Computed values

MgSi₂O₅ (Cmcm) | PET-MAD-S 1.6 (machine-learned potential) | Hill shear modulus: 99.55 GPa | Hill Young's modulus E_H: 253.5 GPa | ν_VRH: 0.274 | longitudinal sound speed in the polycrystalline material: 9.535 km/s | isotropic aggregate V_S: 5.324 km/s | Debye characteristic temperature from elastic data: 833.7 K
Ca₂Li₂AsP (P4̄m2) | PBEsol | Hill shear modulus: 18.95 GPa | Hill Young's modulus E_H: 49.35 GPa | elastic constant C11: 66.17 GPa | elastic constant C12: 37.04 GPa | elastic constant C13: 21.66 GPa | elastic constant C33: 81.56 GPa
InLi₂AsS₄ (I4̄2m) | PET-MAD-S 1.6 (machine-learned potential) | Hill shear modulus: 13.49 GPa | Hill Young's modulus E_H: 35.28 GPa | elastic constant C11: 57.36 GPa | elastic constant C12: 30.11 GPa | elastic constant C13: 19.60 GPa | elastic constant C33: 35.18 GPa
Zr4SnC2As (P-6m2) | PBEsol | Hill shear modulus: 97.53 GPa | Hill Young's modulus E_H: 241.3 GPa | elastic constant C11: 262.8 GPa | elastic constant C12: 82.77 GPa | elastic constant C13: 102.9 GPa | elastic constant C33: 277.7 GPa
Cd₂Zn (Fm3̄m) | optB88-vdW | Hill shear modulus: 11.74 GPa | Hill Young's modulus E_H: 32.30 GPa | elastic constant C11: 57.10 GPa | elastic constant C12: 36.24 GPa | elastic constant C44: 12.71 GPa | ν_VRH: 0.375
famatinite-type GaIn₃As₄ | PET-OMAD-S (machine-learned potential) | Hill shear modulus: 26.53 GPa | Hill Young's modulus E_H: 68.61 GPa | elastic constant C11: 78.43 GPa | elastic constant C12: 44.06 GPa | elastic constant C13: 43.53 GPa | elastic constant C33: 77.78 GPa
AlW₃Ta₄ (Pmmm) | MACE-MPA-0 (machine-learned potential) | Hill shear modulus: 81.94 GPa | Hill Young's modulus E_H: 221.8 GPa | ν_VRH: 0.354 | longitudinal sound speed in the polycrystalline material: 4.757 km/s | isotropic aggregate V_S: 2.263 km/s | Debye characteristic temperature from elastic data: 295.4 K
Ta5Mo (Cmmm) | PET-MAD-S 1.6 (machine-learned potential) | Hill shear modulus: 55.04 GPa | Hill Young's modulus E_H: 147.4 GPa | ν_VRH: 0.339 | longitudinal sound speed in the polycrystalline material: 3.804 km/s | isotropic aggregate V_S: 1.877 km/s | Debye characteristic temperature from elastic data: 240.6 K
SnNi₂ (P4/nmm) | MACE-MPA-0 (machine-learned potential) | Hill shear modulus: 29.22 GPa | Hill Young's modulus E_H: 81.57 GPa | elastic constant C11: 161.8 GPa | elastic constant C12: 104.9 GPa | elastic constant C13: 104.9 GPa | elastic constant C33: 236.7 GPa
PtAg3Zn4 (P4/mmm) | SevenNet-l3i5 (machine-learned potential) | Hill shear modulus: 8.28 GPa | Hill Young's modulus E_H: 24.19 GPa | elastic constant C11: 106.3 GPa | elastic constant C12: 105.0 GPa | elastic constant C13: 98.67 GPa | elastic constant C33: 112.3 GPa
Na₃As (Pm3̄m) | PET-OMAD-S (machine-learned potential) | Hill shear modulus: 5.17 GPa | Hill Young's modulus E_H: 13.45 GPa | elastic constant C11: 33.79 GPa | elastic constant C12: 0.04 GPa | elastic constant C44: 1.66 GPa | ν_VRH: 0.301
GaAl₃N₂P₂ (Cmm2) | HSE06 | Hill shear modulus: 74.03 GPa | Hill Young's modulus E_H: 186.4 GPa | highest zone-center phonon frequency of the computed cell: 555.7 cm-1 | ν_VRH: 0.259 | Vickers hardness predicted by an empirical model: 11.18 GPa | longitudinal sound speed in the polycrystalline material: 8.253 km/s
TiSi₄C₅ (I4̄) | PET-OMAD-S+D3(BJ) (machine-learned potential) | Hill shear modulus: 108.8 GPa | Hill Young's modulus E_H: 277.5 GPa | elastic constant C11: 323.1 GPa | elastic constant C12: 138.5 GPa | elastic constant C13: 153.7 GPa | elastic constant C33: 311.1 GPa
Si2SeS3 (C2) | PET-OMAD-S (machine-learned potential) | Hill shear modulus: 18.53 GPa | Hill Young's modulus E_H: 45.05 GPa | highest zone-center phonon frequency of the computed cell: 530.0 cm-1 | enthalpy of mixing ΔH_mix from the I4̄2d end members SiS₂ and SiSe₂: 5.122 meV atom⁻¹ | ν_VRH: 0.216 | longitudinal sound speed in the polycrystalline material: 4.263 km/s
TaGaO₄ (Cmmm) | PET-OMat-S (machine-learned potential) | Hill shear modulus: 96.68 GPa | Hill Young's modulus E_H: 245.9 GPa | ν_VRH: 0.272 | longitudinal sound speed in the polycrystalline material: 6.334 km/s | isotropic aggregate V_S: 3.546 km/s | Debye characteristic temperature from elastic data: 523.2 K
Cd₂AsBr (I4̄2d) | PET-OMAD-S (machine-learned potential) | Hill shear modulus: 9.75 GPa | Hill Young's modulus E_H: 26.70 GPa | elastic constant C11: 38.28 GPa | elastic constant C12: 29.20 GPa | elastic constant C13: 31.16 GPa | elastic constant C33: 51.18 GPa